Calculated properties

the indium gallium aluminum oxide InGa2AlO6 in C2/m was studied in DFT (r2SCAN), where its net magnetic moment μ equals 0.00 Bohr magnetons per atom.

Al3BC3 in P-3c1 was studied in hybrid DFT (HSE06), where its calculated bandgap energy equals 2.60 eV.

Within r2SCAN+U+rVV10, F17HfOV3 in Pc is found to have a layer exfoliation energy of 17.9 meV/Å^2.

AlCaGa3Li4N8Sr3 in P-1 was studied in a fit to the RPA's screening (on r2SCAN's bands), where its inverse screening length equals 1.33 Å⁻¹.